DFT results

Q: What does PBE+U give for monoclinic LiMnRe₃O₁₂ in Pm?
A: The V/N is 24 Å³/atom.